Simulation summary

1. monoclinic CaCo(TeO3)2 (space group P2_1/c): PBE+U net spin moment 0.00 μB/atom
2. BaMo2O4 (space group P-1): r²SCAN+U net spin moment 0.00 μB/atom
3. rhombohedral NiTi3S6 (space group R-3): PBE net spin moment 0.00 μB/atom
4. U3Sb4Te2 (space group Immm): PBE net spin moment 0.21 μB/atom
5. Fe3VO6 (space group C2): r²SCAN+U net spin moment 0.20 μB/atom
6. orthorhombic Ti2ZnB2 (space group Cmmm): PBE net spin moment 0.00 μB/atom
7. orthorhombic Mg2PtO4 (space group Cmmm): r2SCAN net spin moment 0.00 μB/atom
8. cubic Mn3CrO6 (space group Ia-3): PBE0 net spin moment 0.00 μB/atom
9. Ra2NiIrO6 (space group Fm-3m): r2SCAN net spin moment 0.00 μB/atom
10. cubic NaAcTl2 (space group Fm-3m): r²SCAN+rVV10 net spin moment 0.00 μB/atom
11. hexagonal LiMnAs (space group P-62m): r2SCAN net spin moment 0.00 μB/atom
12. cubic SnS (stannous sulfide) (space group Pm-3m): PBE net spin moment 0.00 μB/atom
13. BaBe2SiAs (space group I4mm): PBE net spin moment 0.00 μB/atom
14. cubic ReBe20B2 (space group Fd-3m): r2SCAN net spin moment 0.00 μB/atom
15. Hf5IrAu4 (space group P4/n): PBE net spin moment 0.00 μB/atom
16. orthorhombic LaAcAg2As4 (space group Cmm2): r²SCAN+rVV10 net spin moment 0.00 μB/atom
17. CoCl2 (space group Pa-3): r²SCAN+rVV10 net spin moment 0.00 μB/atom
18. tetragonal Ca2VO4 (space group P4_2/ncm): r²SCAN+U net spin moment 0.00 μB/atom
19. monoclinic Ta5VP2 (space group C2): r2SCAN net spin moment 0.00 μB/atom
20. D019 Co3Pt: r2SCAN net spin moment 1.51 μB/atom
21. tetragonal ThOS (thorium oxide sulfide) (space group P4/nmm): r²SCAN+rVV10 net spin moment 0.00 μB/atom
22. LiCr2F6 (space group P42/mnm): r2SCAN net spin moment 0.78 μB/atom
23. tetragonal KMn2P2 (space group I4/mmm): r²SCAN+rVV10 net spin moment 0.00 μB/atom
24. LuAlO3 (space group P63cm): HSE06 net spin moment 0.00 μB/atom